## chalcopyrite zinc germanium arsenide
r2SCAN results
frequency of the highest polar LO mode: 283 cm^-1

## orthorhombic CuSrTe₃Y in Cmcm
r2SCAN and r2SCAN+rVV10 results
frequency of the highest polar LO mode: 195 cm^-1

## triclinic Ag(C₂H₆N₂S)(CN) in P1̄
r2SCAN and r2SCAN+rVV10 results
frequency of the highest polar LO mode: 3483 cm^-1

## hexagonal BaGe₃O₉Zr in P6̄c2
r2SCAN results
frequency of the highest polar LO mode: 915 cm^-1

## open-framework silicon (Si24) in Cmcm
r2SCAN results
frequency of the highest polar LO mode: 536 cm^-1
observed: Si (Fd-3m): zone-centre LO phonon = 64 meV (298 K)

## orthorhombic silver(II) fluoride in Cmce
PBEsol+U results
frequency of the highest polar LO mode: 498 cm^-1

## monoclinic InO₆SbV in C2/c
r2SCAN+U and HSE06 results
frequency of the highest polar LO mode: 777 cm^-1

## monoclinic Al₄O₁₅Sc₂Sr₆ in C2
r2SCAN results
frequency of the highest polar LO mode: 962 cm^-1

## orthorhombic HfO₅Y₂ in Cmcm
r2SCAN results
frequency of the highest polar LO mode: 771 cm^-1

## rhombohedral Li₈Nb₇O₂₄Ta in R3
r2SCAN results
frequency of the highest polar LO mode: 893 cm^-1

## hexagonal Nb₄O₁₁Sr in P6₃22
r2SCAN results
frequency of the highest polar LO mode: 869 cm^-1

## m-hafnium oxide
r2SCAN results
frequency of the highest polar LO mode: 804 cm^-1

## Y2MgSnO6 in R3
r2SCAN results
frequency of the highest polar LO mode: 669 cm^-1

## monoclinic F₅InMg in C2/c
r2SCAN results
frequency of the highest polar LO mode: 680 cm^-1

## monoclinic Bi₃LaO₁₂Ti₃ in Pc
r2SCAN results
frequency of the highest polar LO mode: 859 cm^-1

## Na2Er2B2TeO10 in P21/c
r2SCAN results
frequency of the highest polar LO mode: 1468 cm^-1